Computed values

We ran LAK on Y$_{3}$Sc$_{4}$N$_{7}$ in #12 (C2/m ordering, 48% unlike pairs) (remark: doubtful) and found that its effective mass of electrons is 0.26 mₑ.